* Ti2GaAl (110) (No. 47), 9.3 Å film: r²SCAN density of states within about 0.2 eV of the Fermi level 0.981 states/eV per atom
* CdCl2-type CoCl2 (R-3m), sheet, 2 layers: rVV10 electron affinity 6.07 eV
* TiS (P-6m2), (11-20) surface, 11.3 Å film: r²SCAN density of states within about 0.2 eV of the Fermi level 0.560 states/eV per atom
* Ge3Si (No. 187): revTPSS theoretical gap between filled and empty levels 0.087 eV
* Cu2GaAl2 (11-20) (No. 156), 8.2 Å film: rev-vdW-DF2 work function 4.56 eV
* In2GaAs2Sb (No. 156), neutral indium vacancy (site 4 of 4), 36-atom cell: r²SCAN (remark: doubtful: the moment doesn't fit the electron count, so bands are partly filled on this k-mesh) net spin moment of the cell 0.589 μB, largest spin moment on one atom 0.133 μB
* Fe2Ga3Al3 (P2/m): GGA-PBE lattice constant a 6.276 Å, lattice constant b 6.481 Å, lattice constant c 6.285 Å
* Li4SiGeO6 (No. 8): rigid-ion Morse (force field) transverse speed of sound in a polycrystal 3.430 km/s, elastic Debye temperature 519.7 K
* KYS2 (R-3m), (11-20) surface, 6.1 Å film: HSE06@PBE theoretical smallest direct gap 3.047 eV
* CsTlClI (110) (No. 99), 14.1 Å film: HSE06@PBE ionization potential 5.53 eV
* In2GaNAs2 (100) (No. 44), 7.8 Å film: WC ionization potential 4.90 eV
* Mg2ZnO3 (001) (No. 71), 4.5 Å film: LDA ionization potential 4.02 eV
* Ru2GeSi (No. 4): PET-MAD-S 1.6 (machine-learned potential) (remark: without LO-TO splitting) highest zone-center phonon 395 cm-1
* lithium aluminum disulfide (LiAlS2) (No. 156): B3LYP theoretical widest gap near the Fermi level 3.052 eV, theoretical gap between filled and empty levels 3.052 eV
* Pd2SiGe (010) (No. 26), 18.5 Å film: BLYP (remark: doubtful: it includes the strain energy of another functional's geometry) surface energy 0.85 J/m2
* CdZnSe2 (R3m), Cu substituting for Zn, 1 in 7: PET-OMAD-S (machine-learned potential) substitution energy 1.40 eV